monoclinic ordered Hg0.5Cd0.25Zn0.25S (P2, No. 3), temperature: 300, doping: 19; scattering in proportion to the density of states in r2SCAN with spin-orbit coupling; Seebeck coefficient with 10¹⁹ electrons per cm³ at 300 K, with scattering in proportion to the density of states: -24 μV/K; Seebeck coefficient with 10¹⁹ holes per cm³ at 300 K, with scattering in proportion to the density of states: 288 μV/K